DFT results

Formula; Space group; Case; Method; Remark; Result
bixbyite In2O3; #206; point defect Au_In, at the 8a Wyckoff position with 6 O nearest neighbours, average distance 2.18 Å; r²SCAN; this charge state isn't settled; "nearest-neighbour Au–O distance, charge state +2 2.03 Å; distance of the Au atom from the lattice site, charge +2 0.01 Å; nearest-neighbour Au–O distance, charge state +1 2.05 Å; distance of the Au atom from the lattice site, charge +1 0.00 Å; nearest-neighbour Au–O distance, charge state 0 2.05 Å; distance of the Au atom from the lattice site, charge 0 0.00 Å"
α-Al2O3; R-3c; interstitial Au; r²SCAN; the guest may have taken a host atom's site; "nearest-neighbour Au–O distance, charge state +5 1.96 Å; nearest-neighbour Au–O distance, charge state +4 1.97 Å; nearest-neighbour Au–O distance, charge state +3 2.03 Å; nearest-neighbour Au–O distance, charge state +2 2.04 Å; nearest-neighbour Au–O distance, charge state +1 2.03 Å"
anatase TiO2; I41/amd; Au on Ti's site; DD-RSH-CAM; this charge state isn't settled; "nearest-neighbour Au–O distance, charge state +3 1.95 Å; distance of the Au atom from the lattice site, charge +3 0.15 Å; nearest-neighbour Au–O distance, charge state +2 1.93 Å; distance of the Au atom from the lattice site, charge +2 0.02 Å"
Zn2SnO4; P4122; Au on Zn's site, on the 4c site with 4 O neighbours at a mean 1.99 Å; HSE06; -; "nearest-neighbour Au–O distance, charge state +3 1.93 Å; distance of the Au atom from the lattice site, charge +3 0.98 Å; nearest-neighbour Au–O distance, charge state +1 2.05 Å; distance of the Au atom from the lattice site, charge +1 0.03 Å; nearest-neighbour Au–O distance, charge state 0 1.99 Å; distance of the Au atom from the lattice site, charge 0 0.49 Å"
sinoite (N2OSi2); -; point defect Au_Si; r²SCAN; this charge state isn't settled; "nearest-neighbour Au–O distance, charge state +1 1.94 Å; distance of the Au atom from the lattice site, charge +1 0.37 Å"
O2Zr; #29; point defect Au_i; r²SCAN; -; "nearest-neighbour Au–O distance, charge state +4 1.97 Å; nearest-neighbour Au–O distance, charge state +3 1.96 Å; nearest-neighbour Au–O distance, charge state +1 2.10 Å"
cubic O3Y2; -; point defect Au_i; r²SCAN; -; "nearest-neighbour Au–O distance, charge state +4 2.06 Å; nearest-neighbour Au–O distance, charge state +1 2.02 Å"
rocksalt MgO; -; point defect Au_Mg; HSE06; -; "nearest-neighbour Au–O distance, charge state +3 1.99 Å; distance of the Au atom from the lattice site, charge +3 0.00 Å; nearest-neighbour Au–O distance, charge state +2 2.02 Å; distance of the Au atom from the lattice site, charge +2 0.00 Å; nearest-neighbour Au–O distance, charge state +1 2.17 Å; distance of the Au atom from the lattice site, charge +1 0.00 Å"